LAK gives tetragonal Zn$_{3}$CoN in P4/mmm, #123 (under uniaxial strain of -2% in the [001] direction) a density of states within about 0.2 eV of the Fermi energy of 0.241 states/eV per atom, a spin polarisation near the Fermi level of -14.85 % and a maximum local spin moment of 1.074 μB.
DFT-PBEsol gives rhombohedral BaPdZnIn in R3m, #160 a density of states within about 0.2 eV of the Fermi energy of 0.560 states/eV per atom and a mean carrier speed at the Fermi energy of 4.642 10⁵ m/s.
r²SCAN+SOC predicts that orthorhombic CaLaSi$_{2}$ in Pmc2$_{1}$, #26 has a density of states within about 0.2 eV of the Fermi energy of 0.665 states/eV per atom.
AM05 predicts that tetragonal YRu$_{2}$P$_{2}$ in I4/mmm, #139 (fixed ScRu$_{2}$P$_{2}$ cell) has a density of states within about 0.2 eV of the Fermi energy of 0.360 states/eV per atom.